Computed values

| formula | space group | theory | result |
|---|---|---|---|
| SrPdSi | P213 | r2SCAN | net spin moment 0.00 μB per atom |
| Al5GeP4 | I-4m2 | PBEsol | density ρ 2.61 g/cm^3; signed distance to the hull of all other phases (positive above) 58 meV atom⁻¹; density of states at the Fermi level 0.08 per eV per atom |
| ThCo | Pm-3m | r2SCAN | shear modulus μ 31 GPa; E-modulus 83 GPa |
| clinopyroxene CaCoSi2O6 | - | r²SCAN+U | shear modulus μ 64 GPa; E-modulus 163 GPa |